Q: What does r²SCAN+U give for the (100) orthorhombic perovskite TmFeO3 surface (on: anion)?
A: The H adsorption energy at an anion site is -0.88 eV.

Task: estimate the r2SCAN result for a neutral N monovacancy (V(N)) in Sr3P3N7 in P2/c (N-rich).
Answer: formation energy 3.75 eV

Q: What does G₀W₀@r²SCAN give for alacranite (As8S9) in P2/c (gap: G0W0, wavelength: 589, thickness: 500)?
A: The computed G0W0 band gap to which the spectrum is shifted is 2.84 eV.

Q: What does r2SCAN give for interstitial O in Mg2Cd2TeSe3 in C2?
A: The binding energy (BE) of one additional O atom is 1.02 eV, the relaxation volume Ω_rel of an interstitial oxygen atom is 3.7 Å3 and the M_tot(host cell + one O atom) − M_tot(host cell) is 0.00 μB.

Q: What does HSE06 give for stannite Cu2HgGeS4 in I-42m?
A: The magnetization M is 0.00 μB per atom.

Task: estimate the the study of doping limits (r²SCAN+rVV10, against HSE06's band edges) result for BaSb2F12 in P-1.
Answer: n-type doping limit below the conduction band minimum 1.26 eV

Task: estimate the r2SCAN result for PtZn2Al in P63/mmc.
Answer: volume 15.4 Å³ per atom

Task: estimate the r2SCAN result for selenium dissolved at low concentration in Ti7TaC8 in Fm-3m.
Answer: solution energy of Se on the C site 0.47 eV, heat of solution of selenium on the carbon sublattice at the solubility limit 2.42 eV and change in supercell volume on replacing one carbon atom with selenium 13.1 Å3

Q: What does r2SCAN give for the (311) PbSn7 surface in P-43m?
A: The surface formation energy is 0.61 J/m^2.

Q: What does r2SCAN give for D022 TaPd3 in I4/mmm?
A: The G is 93 GPa and the elastic modulus (E) is 245 GPa.

Task: estimate the r2SCAN result for Pt3Ru(SO4)4 in P-1 (remark: the magnetic order is undecided).
Answer: magnetization M 0.08 μB per atom

Task: estimate the the study of a defect (r²SCAN, against HSE06's band edges, with one trapped carrier's self-interaction removed) result for a Na interstitial (Na(i)) in LaNb7O12 in P21/c.
Answer: E_form (mid-gap Fermi level, growth conditions favoring the defect) 1.55 eV and ΔEf of the interstitial (EF at mid-gap, μ of the pure element) 0.18 eV

Task: estimate the r²SCAN+rVV10 result for Tb2Te3 in Fddd.
Answer: formation energy -1.68 eV atom⁻¹

Task: estimate the r2SCAN result for Sm2SiO5 in P21/c.
Answer: G 59 GPa and elastic modulus (E) 154 GPa

Task: estimate the HSE06 result for Ag2MgGeS4 in I-4.
Answer: computed smallest direct band-gap energy Eg,dir 2.45 eV and computed electronic band gap Eg with SOC included 2.44 eV

Q: What does full matrix elements in PBEsol, on HSE06's bands give for BeAl2SiN4 in I-42m (carriers: electrons)?
A: The electron mobility calculated with full electron–phonon matrix elements is 840 cm²/Vs.

Task: estimate the r²SCAN+rVV10 result for LiSb3O4I2 in Amm2.
Answer: G 31 GPa and elastic modulus (E) 77 GPa

Q: What does RPBE give for the (001) alpha-Sr2VO4 surface in I4/mmm?
A: The N adsorption energy (RPBE) is 3.15 eV.

Task: estimate the r2SCAN result for Sr4Ti3O10 in I4/mmm.
Answer: formation energy -3.43 eV atom⁻¹

Q: What does G₀W₀@r²SCAN give for Rb2Pd3PtO6 in R-3m?
A: The min. Eg^dir (G0W0, r2SCAN start) is 2.85 eV and the Eg,dir − Eg (G0W0 on r2SCAN) is 0.25 eV.

Q: What does HSE06 give for Na3ErBr6 in P21/c (remark: 4f levels left out)?
A: The computed band gap is 5.58 eV.

Task: estimate the RPBE result for the (010) NbGaGe surface in Cmcm.
Answer: N adsorption energy (RPBE) 0.63 eV

Q: What does HSE06 give for Al2SeO6 in P42/mnm?
A: The computed band gap is 3.49 eV.

Task: estimate the r2SCAN result for InAsO3 in R3m.
Answer: D_calc 5.07 g/cc, E_compound − E_competing phases 39 meV per atom and energy of cohesion 4.28 eV atom⁻¹

Q: What does r2SCAN give for Heusler UNi2Sn?
A: The formation energy is -0.26 eV atom⁻¹.

Q: What does HSE06 give for RaSm2W4O16 in C2/c (remark: 4f moments left out)?
A: The magnetization M is 0.00 μB per atom.

Task: estimate the the study of a defect (r²SCAN, against HSE06's band edges) result for a S interstitial (S(i)) in CuHg2BSe4 in I-4.
Answer: E_form (mid-gap Fermi level, growth conditions favoring the defect) 1.79 eV and ΔEf of the interstitial (EF at mid-gap, μ of the pure element) 1.20 eV

Task: estimate the r2SCAN result for MnFe2Co3 in P4/mmm.
Answer: average energy of a set of vacancies 2.26 eV

Task: estimate the r2SCAN result for Mn8FeNi9Al18 in C2/m.
Answer: formation energy -0.49 eV atom⁻¹

Q: What does PET-MAD give for the (001) stannite-type Cu2ZnSnSe4 surface?
A: The E_ads(H2O, molecular) (MLIP energies and geometries) is -0.42 eV.

Q: What does RPBE give for the (101) La3Pt2Cu surface in Pnma (remark: on (101), with the saddle 0.60 eV below the gas)?
A: The activation barrier Ea for dissociating gaseous N2 on the surface, calculated with the RPBE functional is 0.00 eV.

Q: What does HSE06+D3 give for PdAsSe in Pbcn?
A: The magnetization M is 0.00 μB per atom.